First-principles data

r2SCAN predicts that Pt3Ge2 [Pnma] has a net magnetization of 0.00 μB/atom.
r2SCAN+U predicts that BaBiMnFeO5 [P4/nmm] has a net magnetization of 0.00 μB/atom.
r2SCAN+rVV10 predicts that Sn3SiO5 [C2] has a calculated Eg^dir of 0.19 eV.
r2SCAN predicts that TaFe3 [P4/mmm] (remark: the magnetic order is undecided) has a maximum on-site magnetic moment of 2.87 Bohr magnetons, a saturation magnetisation μ_0M_s of 1.31 T, a Fermi-level spin polarization magnitude of 4 % and an energy by which FM order is favored over the best competing order of 0.0 meV per magnetic atom.
r2SCAN+rVV10 predicts that AgNbS2 [P63/mmc] has an atomic volume of 18.9 Å³/atom.
r2SCAN+rVV10 gives Al2TiS4 [P-3m1] a formation energy of -1.31 eV/atom.
HSE06 gives CuCd2AlSe4 [I-42m] a calculated bandgap energy of 1.76 eV.
r2SCAN gives Ti8Co2CuC8 [I4/mmm] a maximum on-site magnetic moment of 1.74 Bohr magnetons, a saturation magnetisation μ_0M_s of 0.00 T, a Fermi-level spin polarization magnitude of 0.00 % and an energy by which FM order is favored over the best competing order of -7 meV per magnetic atom.